Calculated properties

## Mo$_2$VSe$_6$ (Cm, #8), neutral missing Mo atom (site 2 of 2), 27-atom cell, from the pure elements
MACE-MPA-0 (machine-learned potential) results
remark: doubtful: it includes the strain energy of another functional's geometry
energy of formation: 3.62 eV

## CaAgAuSiS$_4$ (C2, #5)
SCAN+rVV10 results
calculated energy gap: 1.02 eV

## BiCoO3 (Pnma), (001) surface, 10.6 Å film
r²SCAN+rVV10 results
remark: doubtful: the cell isn't fully relaxed
valence band maximum below the vacuum level: 4.44 eV

## InGa$_4$AlSb$_6$ (Cm, #8), neutral missing Sb atom (site 1 of 4), 36-atom cell
DFT (PBEsol) results
calculated energy gap between occupied and unoccupied states: 0.000 eV

## (11-20)-oriented AlB2-type HfB$_2$ surface, 6.3 Å film
r2SCAN meta-GGA results
work function φ: 4.28 eV
experimental value: HfB2 (P6/mmm): work function 3.85 eV

## (11-20)-oriented ordered LaIn$_{0.25}$Ga$_{0.75}$ surface (R-3m, #166), 8.0 Å film
HSE12s results
remark: doubtful: the cell's symmetry or starting geometry may have kept it from a lower structure
work function φ: 3.29 eV

## BaVSn2F8 (P-1), (010) surface, 11.0 Å film
HISS results
total magnetic moment per atom: 0.25 μ_B/atom

## Zn$_6$STe$_5$ (Pm, #6), Al-on-Zn substitution (site 5 of 6), 1 in 12
DFT-LDA results
substitution energy: 0.97 eV

## Ir$_5$In$_3$ (Cmmm, #65)
HSE06 hybrid DFT results
density of states within about 0.4 eV of the Fermi energy: 0.482 states/eV per atom
G$_{Hill}$: 98.94 GPa
polycrystalline Young's modulus (Hill): 260.1 GPa
Poisson's ratio (Voigt–Reuss–Hill average): 0.315

## LaCo$_2$ (Fd-3m, #227), Rh-on-Co substitution, 6.25% Rh
DFT (PBEsol) results
lattice constant a: 7.179 Å
mean dopant-site bond length (CN = 6): 2.618 Å
ΔV/V (per-atom volumes): 1.610 %

## Nb$_2$CrMo$_3$ (R-3m, #166)
HSE06 hybrid DFT results
volume per atom: 16.1 Å³ per atom

## Hf4GaGeC2 (P-6m2), Cl substituting for C, 1 in 8
HSE06 hybrid DFT results
density of states within about 0.4 eV of the Fermi energy: 0.287 states/eV per atom